Computed values

cubic Al₄Sb₃As (P-43m), Mg substituting for Al, ordered alloy; r²SCAN+rVV10; QTAIM charge of the Mg atom with the defect in the 0 charge state: 1.55 e; QTAIM charge of the Mg atom with the defect in the -1 charge state: 1.56 e